First-principles data

- monoclinic Nb$_{3}$TaN$_{4}$O$_{4}$ (#8): DFT (PBEsol) (remark: doubtful: it includes the strain energy of another functional's geometry) energy of mixing from TaNO and NbNO in the C2/m structure 4.234 meV/atom